{"formula": "Y5Hf3N8 (yttrium hafnium nitride)", "sg": "No. 166", "xc": "r²SCAN", "strain at the best match to ZnO(0001) that keeps its symmetry [%]": 3.1, "smallest cell that fits ZnO(0001) within 2% [Å²]": 118, "strain at the best simple match to ZnO(0001) that keeps its symmetry [%]": 3.1, "strain at the best simple match to ZnO(0001) [%]": 3.1}